Simulation summary

CsCl-type NiAl Σ9 (221)[1-10] symmetric tilt grain boundary with interstitial N, number of solute atoms per unit GB area = 1.35 nm⁻² by r²SCAN (remark: not checked against measurements; a lower structure may exist) -> most-stable-site segregation energy, bulk NiAl same-site reference, negative when bound -1.35 eV